Computed values

FeBr3 [R-3], at 0.5 GPa by r2SCAN+rVV10 => magnetic moment 0.00 μB per atom